Computed values

crystal & system & functional & shortest Al-Ru bond length between adsorbate and surface [Å] \\
\hline
AlCl3 adsorbed on Ru(0001), with a full layer of H in fcc hollows & coverage 0.99 per nm², intact & rev-vdW-DF2 & 2.82 \\